Computed values

[r2SCAN+rVV10 + harmonic transition-state theory on rescaled rev-vdW-DF2 geometries and vibrations] diffusion of S toward the bulk at the Si/Ti-terminated Ti5Si3(0001) surface, 2.1 S atoms/nm², from its most stable site up to 2.15 Å deep to that 2.15 to 4.3 Å deep (remark: not checked against measurements; the slab may have a lower magnetic state): log10 of the rate constant in s⁻¹ (200 °C) = -27.7, log10 of the rate constant in s⁻¹ (300 °C) = -20.6, log10 of the rate constant in s⁻¹ (400 °C) = -15.6
[RPBE + harmonic transition-state theory on rescaled rev-vdW-DF2 geometries and vibrations] outdiffusion of oxygen at the NiAl(100) surface with Al termination, 1.5 O atoms/nm², from its most stable site up to 2.15 Å deep to that on the surface (remark: not checked against measurements; run without spin, though it may be magnetic): log10 of the rate constant in s⁻¹ (200 °C) = 6.6, log10 of the rate constant in s⁻¹ (300 °C) = 7.7, log10 of the rate constant in s⁻¹ (400 °C) = 8.5